At the optB88-vdW level, TaZrHfSe$_{6}$ (space group R3) (remark: doubtful: it includes the strain energy of another functional's geometry) shows an enthalpy of formation of -1.20 eV atom⁻¹. At the PBE0 level, ordered YSc$_{0.5}$Al$_{0.5}$N$_{2}$ (space group Cmmm) shows a theoretical E$_{g}$^dir of 2.116 eV.